Simulation summary

copper gold germanide (Cu₅AuGe₂) (I4/mmm)
functional: r2SCAN meta-GGA
Cu 3d orbital occupancy per atom: 9.8
centroid of the occupied Cu 3d PDOS (EF = 0): -3.19 eV
Au 5d orbital occupancy per atom: 9.6
centroid of the occupied Au 5d PDOS (EF = 0): -5.68 eV
Ge 4s orbital occupancy per atom: 1.6
centroid of the occupied Ge 4s PDOS (EF = 0): -8.90 eV

Sr-Cu-Ga compound Sr₂CuGa (P2₁/m)
functional: r2SCAN meta-GGA
Cu 3d orbital occupancy per atom: 9.8
centroid of the occupied Cu 3d PDOS (EF = 0): -2.97 eV
Ga 4s orbital occupancy per atom: 1.6
centroid of the occupied Ga 4s PDOS (EF = 0): -6.02 eV
Ga 4p orbital occupancy per atom: 3.5
centroid of the occupied Ga 4p PDOS (EF = 0): -1.43 eV

ordered AuIn₀.₅Ga₁.₅ (P-1)
functional: r2SCAN meta-GGA
Ga 4s orbital occupancy per atom: 1.3
centroid of the occupied Ga 4s PDOS (EF = 0): -6.08 eV
Ga 4p orbital occupancy per atom: 2.0
centroid of the occupied Ga 4p PDOS (EF = 0): -3.93 eV

V-Rh-Zn-In compound VRh₄Zn₂In (P4/mmm)
functional: r2SCAN meta-GGA
In 5s orbital occupancy per atom: 1.2
centroid of the occupied In 5s PDOS (EF = 0): -7.07 eV
In 5p orbital occupancy per atom: 2.4
centroid of the occupied In 5p PDOS (EF = 0): -4.18 eV